DFT results

crystal  space group  case  method  result
zinc germanium nitride  P-6m2  on the lattice of ZnSiN2  r2SCAN+D3(BJ)  D(E) averaged from about 0.2 eV below to about 0.2 eV above EF 0.255 states/eV per atom; average band velocity magnitude at EF 4.552 10⁵ m/s
CSiO4  P2_1  -  MACE-MPA-0 (machine-learned potential)  enthalpy of formation -1.95 eV/atom